Computed values

Within r2SCAN, Ca3Cu2Zn2Si4 (space group Immm, #71) is found to have an incompressibility of 74 GPa.
Within r2SCAN, BiAlV2O8 (space group P-3m1) is found to have an incompressibility of 118 GPa.